DFT results

| Formula | Symmetry | System | Functional | Remark | Result |
|---|---|---|---|---|---|
| tetragonal MgZr11Si8 | P4/m | - | PET-OMat-S (machine-learned potential) | - | ΔHf -0.84 eV/atom |
| rhombohedral Ti3NbCo8 | R3m | - | MACE-MPA-0 (machine-learned potential) | - | ΔHf -0.27 eV/atom |
| WMo3N2 | C2/m | - | LDA | - | volume 11.7 Å³/atom |
| ordered TiCl1.5Br1.5 | - | two-dimensional crystal | r2SCAN | doubtful | VBM depth below vacuum 5.45 eV |
| trigonal Mg4As2O9 | P-3c1 | biaxial ε∥ = -1.2%, (0001) plane | HSE06+D3(BJ) | - | computed smallest direct gap 5.075 eV |
| TiMo3N4 | P-6m2 | - | PET-OMat-S (machine-learned potential) | - | C44 212.7 GPa |
| orthorhombic BaCo2O3 | Cmmm | - | PBE+U | - | ΔHf -1.74 eV/atom |
| orthorhombic CsAgVF6 | Imma | - | PBE+U | - | volume 18.2 Å³/atom |